Calculated properties

r2SCAN shifted to the HSE06 gap run on indium fluoride InF3 [Pm-3m, #221] finished: threshold energy for direct absorption of 10 per micrometer = 7.58 eV, absorption coefficient at 589 nm from direct transitions = 0.00 per μm, maximum theoretical PV efficiency for a 0.5-micrometer-thick absorber (direct absorption only) = 0.0 %
r2SCAN shifted to the HSE06 gap run on elpasolite GaNaRb2F6 finished: threshold energy for direct absorption of 10 per micrometer = 9.38 eV, absorption coefficient at 589 nm from direct transitions = 0.00 per μm, maximum theoretical PV efficiency for a 0.5-micrometer-thick absorber (direct absorption only) = 0.0 %
r2SCAN shifted to the HSE06 gap run on TiBa2PoO6 [Fm-3m, #225] finished: threshold energy for direct absorption of 10 per micrometer = 4.50 eV, absorption coefficient at 589 nm from direct transitions = 0.00 per μm, maximum theoretical PV efficiency for a 0.5-micrometer-thick absorber (direct absorption only) = 1.4 %
r2SCAN shifted to the HSE06 gap run on Fr2NaAsF6 [Fm-3m] finished: threshold energy for direct absorption of 10 per micrometer = 6.08 eV, absorption coefficient at 589 nm from direct transitions = 0.00 per μm, maximum theoretical PV efficiency for a 0.5-micrometer-thick absorber (direct absorption only) = 0.0 %
r2SCAN shifted to the HSE06 gap run on TiBiTeO6 [P-31c, #163] finished: threshold energy for direct absorption of 10 per micrometer = 0.97 eV, absorption coefficient at 589 nm from direct transitions = 48 per μm, maximum theoretical PV efficiency for a 0.5-micrometer-thick absorber (direct absorption only) = 12.2 %
r2SCAN+rVV10 shifted to the HSE06 gap run on C28H30N4O2S2 [P-1, #2] finished: threshold energy for direct absorption of 10 per micrometer = 1.68 eV, maximum theoretical PV efficiency for a 0.5-micrometer-thick absorber (direct absorption only) = 16.5 %
r2SCAN shifted to the HSE06 gap run on K2NaIrF6 [Fm-3m] finished: threshold energy for direct absorption of 10 per micrometer = 8.98 eV, absorption coefficient at 589 nm from direct transitions = 0.00 per μm, maximum theoretical PV efficiency for a 0.5-micrometer-thick absorber (direct absorption only) = 0.0 %
r2SCAN shifted to the HSE06 gap run on cubic double perovskite MoCaBa2O6 finished: threshold energy for direct absorption of 10 per micrometer = 4.03 eV, absorption coefficient at 589 nm from direct transitions = 0.00 per μm, maximum theoretical PV efficiency for a 0.5-micrometer-thick absorber (direct absorption only) = 0.3 %
r2SCAN shifted to the HSE06 gap run on radium cadmium molybdenum oxide Ra2CdMoO6 [Fm-3m, #225] finished: threshold energy for direct absorption of 10 per micrometer = 4.07 eV, absorption coefficient at 589 nm from direct transitions = 0.00 per μm, maximum theoretical PV efficiency for a 0.5-micrometer-thick absorber (direct absorption only) = 0.1 %
r2SCAN+rVV10 shifted to the HSE06 gap run on potassium lithium gadolinium chloride K2LiGdCl6 [Fm-3m, #225] finished: threshold energy for direct absorption of 10 per micrometer = 7.38 eV, absorption coefficient at 589 nm from direct transitions = 0.00 per μm, maximum theoretical PV efficiency for a 0.5-micrometer-thick absorber (direct absorption only) = 0.0 %
r2SCAN+U+rVV10 shifted to the HSE06 gap run on potassium nickel bromide K6NiBr8 [Fm-3m, #225] finished: threshold energy for direct absorption of 10 per micrometer = 4.38 eV, absorption coefficient at 589 nm from direct transitions = 0.00 per μm, maximum theoretical PV efficiency for a 0.5-micrometer-thick absorber (direct absorption only) = 0.0 %
r2SCAN shifted to the HSE06 gap run on barium hafnium titanium oxide Ba2HfTiO6 [Fm-3m, #225] finished: threshold energy for direct absorption of 10 per micrometer = 4.53 eV, absorption coefficient at 589 nm from direct transitions = 0.00 per μm, maximum theoretical PV efficiency for a 0.5-micrometer-thick absorber (direct absorption only) = 0.0 %